First-principles data

Crystal; Symmetry; Theory; Incompressibility [GPa]; measured
CHf2N2Zr; I4mm, #107; PET-OMat-S (machine-learned potential); 241; -
Sc4Al3GaO12; R3; SevenNet-l3i5 (machine-learned potential); 193; -
C6GeSi7; Cm, #8; PET-OMat-S (machine-learned potential); 175; -
magnesium metasilicate; C2/m, #12; MACE-MPA-0 (machine-learned potential); 124; MgSiO3 (bridgmanite, Pnma): bulk modulus 253 GPa (X-ray diffraction)
AlGaIn2Sb4; P-4m2, #115; PET-OMat-S (machine-learned potential); 41; -
Li2NbO6Ta; R3, #146; r2SCAN; 125; -
Co2NbNi; P4/mmm, #123; SevenNet-l3i5 (machine-learned potential); 232; -
indium phosphide; -; PBE+D4; 66; bulk modulus 72.5 GPa